SiI4 (space group #205) by r2SCAN+rVV10, corrected for spin-orbit coupling -> E_f -0.4 eV atom⁻¹; vs measured: formation enthalpy -45.3 kcal/mol (298 K)
CsCl-type ScAl by BLYP -> E_f -0.5 eV atom⁻¹
CdCl2-type CoCl2 (space group R-3m) by HSEsol -> E_f -1.2 eV atom⁻¹; vs measured: formation enthalpy -326 kJ/mol, or -1.13 eV/atom (298 K)
chalcopyrite LiInTe2 (space group I-42d) by BLYP -> E_f -0.7 eV atom⁻¹
KAg2PS4 (space group #121) by SCAN -> E_f -0.6 eV atom⁻¹
AlB2-type YSi2 by RPBE -> E_f -0.5 eV atom⁻¹
K2Mg(CO3)2 (space group R-3m) by optB86b-vdW -> E_f -2.0 eV atom⁻¹
gamma-Ni31Si12 by PBE+D3 -> E_f -0.6 eV atom⁻¹; vs measured: formation enthalpy -1850 kJ/mol, or -0.4459 eV/atom